CoFeHo (Imma, No. 74) by r²SCAN+DMFT at 600 K with a fixed double counting, paramagnetic, from the conductivity under 0.5 eV => plasma energy of the conductivity under 0.5 eV by DMFT 4.24 eV
Co2FeTb2 (#64), double counting: fixed, bands: r2scan, kelvin: 600, wavelength: 5000 by r²SCAN+DMFT at 600 K with a fixed double counting, paramagnetic, from the conductivity under 0.5 eV => plasma energy of the conductivity under 0.5 eV by DMFT 3.97 eV
GaCo<sub>6</sub>Mn<sub>5</sub> (Cmmm, No. 65) by r²SCAN+DMFT at 600 K with a fixed double counting, paramagnetic, from the conductivity under 0.5 eV => plasma energy of the conductivity under 0.5 eV by DMFT 4.01 eV
ordered Hf<sub>0.25</sub>Ti<sub>0.75</sub>N (Cmmm, No. 65) by r²SCAN+DMFT at 600 K with no U on the anions, paramagnetic, from the conductivity under 0.5 eV => plasma energy of the conductivity under 0.5 eV by DMFT 7.17 eV
Pt<sub>5</sub>Mn<sub>3</sub> (Cmmm, No. 65), u: 8.0, j: 1.3, double counting: fixed, bands: r2scan, kelvin: 600, wavelength: 5000 by r²SCAN+DMFT at 600 K with U = 8 eV, J = 1.3 eV and a fixed double counting, paramagnetic, from the conductivity under 0.5 eV => plasma energy of the conductivity under 0.5 eV by DMFT 5.15 eV
Ti<sub>4</sub>CN<sub>3</sub> (Cmmm, No. 65), double counting: following, bands: r2scan, kelvin: 600, wavelength: 5000 by r²SCAN+DMFT at 600 K with no U on the anions, paramagnetic, from the conductivity under 0.5 eV => plasma energy of the conductivity under 0.5 eV by DMFT 6.32 eV
CaN2Nb (#166), double counting: following, bands: r2scan, kelvin: 600, wavelength: 633 by r²SCAN+DMFT at 600 K with a U on the anions, paramagnetic, from the conductivity under 0.5 eV => plasma energy of the conductivity under 0.5 eV by DMFT 4.36 eV
RhMn<sub>2</sub> (Cmcm, No. 63) by r²SCAN+DMFT at 600 K with a fixed double counting, paramagnetic, from the conductivity under 0.5 eV => plasma energy of the conductivity under 0.5 eV by DMFT 4.38 eV
ZnMn<sub>7</sub>N<sub>2</sub> (P4/mmm, No. 123) by r²SCAN+DMFT at 600 K with no U on the anions and a fixed double counting, paramagnetic, from the conductivity under 0.5 eV => plasma energy of the conductivity under 0.5 eV by DMFT 3.53 eV
NiMn<sub>3</sub>Hf<sub>2</sub> (R-3m, No. 166), j: 1.15, double counting: fixed, bands: r2scan, kelvin: 600, wavelength: 5000 by r²SCAN+DMFT at 600 K with J = 1.15 eV and a fixed double counting, paramagnetic, from the conductivity under 0.5 eV => plasma energy of the conductivity under 0.5 eV by DMFT 3.99 eV